Q: What does MACE-MPA-0 (machine-learned potential) give for the hexagonal Ir-Zn-In compound IrZnIn2 (11-20) surface (P63/mmc, No. 194) (film thickness 11.1 Å)?
A: The specific surface energy is 0.70 J/m².

Task: estimate the PBEsol result for the (010) surface of RbLiCd3O4 (Cm) (5.5 Å film).
Answer: ionization potential 4.64 eV

Q: What does SevenNet-0 (machine-learned potential) give for orthorhombic lithium superoxide (LiO2) (Pbca, No. 61)?
A: The ΔH_f is -0.95 eV/atom.

Q: What does r2SCAN give for the (010) surface of TeSe (P212121) (6.6 Å film)?
A: The E_vac − E_CBM is 4.15 eV.